Simulation summary

## monoclinic Nb6AlMg2C3 (Cm, No. 8)
LDA results
remark: doubtful: it includes the strain energy of another functional's geometry
energy of mixing from MgNb2C and AlNb2C in the R3m structure: -1.084 meV/atom